CoZr$_2$ (I4/mcm, #140) by r2SCAN => lowest zone-center optical phonon frequency (negative if imaginary) 86.11 cm-1
BaSiF6 (R-3m), +3% uniaxial strain along [0001], other dimensions held by r2SCAN => ΔE vs. the undeformed cell 4.367 meV/atom, uniaxial tensile stress (negative in compression) 3.335 GPa